Compound	Space group	Case	Theory	Remark	Result
ordered SnS1.5Te0.5	#156	Sb-on-Te substitution, substitution level 1/4	rev-vdW-DF2	-	average DOS within approximately ±0.4 eV of the Fermi level 0.328 states/eV per atom
AlCuNiNb	#216	neutral Al on the Nb site, supercell size: 32 atoms	PBEsol	-	average DOS within approximately ±0.4 eV of the Fermi level 0.477 states/eV per atom
Cu4Ag5	#164	neutral Ag vacancy (site 3 of 3), supercell size: 36 atoms	r2SCAN+D3(BJ)	-	average DOS within approximately ±0.4 eV of the Fermi level 0.276 states/eV per atom
δ′-NbN	-	Al-on-Nb substitution, substitution level 1/18	r2SCAN+SOC	-	average DOS within approximately ±0.4 eV of the Fermi level 0.240 states/eV per atom
ordered In0.6Ga0.4Te	#12	neutral Te on the In site (site 2 of 2), supercell size: 30 atoms	HISS	-	average DOS within approximately ±0.4 eV of the Fermi level 0.350 states/eV per atom
Al3FeSi2	#108	-	r2SCAN+rVV10	-	average DOS within approximately ±0.4 eV of the Fermi level 0.226 states/eV per atom
Hf2TiGa2	P4/mbm	Pb substituting for Ga, 1 in 12	MS1	-	average DOS within approximately ±0.4 eV of the Fermi level 0.668 states/eV per atom; DOS spin polarization near EF -3.76 %; total magnetization of the cell 12.24 Bohr magnetons; maximum local spin moment 1.098 Bohr magnetons
Cu2MgCa2	#164	-	r2SCAN-L	-	average DOS within approximately ±0.4 eV of the Fermi level 0.672 states/eV per atom
MoNb2TaS8	#25	neutral native Nb interstitial, supercell size: 24 atoms	rVV10	-	average DOS within approximately ±0.4 eV of the Fermi level 0.260 states/eV per atom
NbSe2	P63/mmc	Ge substituting for Nb (site 1 of 2), 1 in 12	rev-vdW-DF2	-	average DOS within approximately ±0.4 eV of the Fermi level 0.606 states/eV per atom
Ga4V2Zr	#139	-	r2SCAN	-	average DOS within approximately ±0.4 eV of the Fermi level 0.441 states/eV per atom
Cu4ScLa	#65	Co-on-Cu substitution, substitution level 1/16	PBEsol	-	average DOS within approximately ±0.4 eV of the Fermi level 0.682 states/eV per atom
Hf4SiN3	#194	-	HSE06	doubtful: the k-mesh, or the interpolation on it, may be too coarse	average DOS within approximately ±0.4 eV of the Fermi level 0.312 states/eV per atom
WGe2	#139	-	revTPSS	-	average DOS within approximately ±0.4 eV of the Fermi level 0.256 states/eV per atom
TiPtAl	P63/mmc	Cd substituting for Al, 1 in 12	HSE06	-	average DOS within approximately ±0.4 eV of the Fermi level 0.466 states/eV per atom
TiHf5N6	#187	neutral Ti vacancy, supercell size: 48 atoms	r2SCAN+SOC	-	average DOS within approximately ±0.4 eV of the Fermi level 0.250 states/eV per atom
SnMo3S6Se2	#156	Ge-on-Sn substitution, substitution level 1/4	r2SCAN	doubtful: the average over energy may be far from the value at the Fermi level itself, and can even change the other way	average DOS within approximately ±0.4 eV of the Fermi level 0.072 states/eV per atom
Ga2Cu2ScY	#164	Zr-on-Sc substitution, substitution level 1/6	optPBE-vdW	-	average DOS within approximately ±0.4 eV of the Fermi level 0.595 states/eV per atom
TiZr3La4Si4	#121	-	TPSS	-	average DOS within approximately ±0.4 eV of the Fermi level 1.213 states/eV per atom
MoWTi2S8	#25	-	GFN1-xTB (tight binding)	doubtful: it relaxed to a cell whose proportions differ from the given one's by over 8%	average DOS within approximately ±0.4 eV of the Fermi level 0.647 states/eV per atom
C14 WBe2	#194	-	HSE12s+SOC	-	average DOS within approximately ±0.4 eV of the Fermi level 0.160 states/eV per atom
Al3Ta5	#69	neutral Ta vacancy (11-fold site), supercell size: 32 atoms	HSE06	-	average DOS within approximately ±0.4 eV of the Fermi level 0.398 states/eV per atom
L12 Pt3Mn	#221	Nb-on-Mn substitution, substitution level 1/8	r2SCAN	doubtful	average DOS within approximately ±0.4 eV of the Fermi level 0.674 states/eV per atom
Cu2TiGe	#123	neutral O at an interstitial site, supercell size: 32 atoms	PBEsol	-	average DOS within approximately ±0.4 eV of the Fermi level 0.477 states/eV per atom